Crystal; Space group; Method; Density of states within about 0.2 eV of the Fermi level [states/eV per atom]
BaLaCuO4; I4mm; r²SCAN; 0.269